Computed values

compound; space group; case; method; remark; b(¹⁸⁹Os) (with A∥ = a + 2b) [MHz]
wurtzite GaN; P63mc; Os on Ga's site, charge 0, spin 1/2, about Cs symmetry, nucleus: Os with 4 N at 1.98 to 2.07 Å, part of the defect and with the most spin; DD-PBE0 on HSE06 geometries; "transition-metal guests' couplings missed their lab check; the orbital term is left out, and may be large; the isotropic part lacks core polarization"; 90.5
ZB GaAs; -; substitutional Os on the Ga site, charge 0, spin 1/2, about C3v symmetry, nucleus: Os with 4 As at 2.38 to 2.40 Å, part of the defect and with the most spin; DD-PBE0 on HSE06 geometries; "transition-metal guests' couplings missed their lab check; sensitive to the k-mesh; the orbital term is left out, and may be large; the isotropic part lacks core polarization"; 77.4
wurtzite ZnO; P63mc; substitutional Os on the Zn site, charge +1, spin 3/2, about Cs symmetry, nucleus: Os with 5 O at 1.96 to 2.25 Å, part of the defect and with the most spin; PBEsol on HSE06 geometries; "transition-metal guests' couplings missed their lab check; the ground state is unsure; the orbital term is left out, and may be large; the isotropic part lacks core polarization"; 29.4
baddeleyite (ZrO2); -; substitutional Os on the Zr site, charge 0, spin 1, about C1 symmetry, nucleus: Os with 6 O at 1.92 to 2.15 Å, part of the defect and with the most spin; PBEsol on HSE06 geometries; "transition-metal guests' couplings missed their lab check; the orbital term is left out, and may be large; the isotropic part lacks core polarization"; 44.9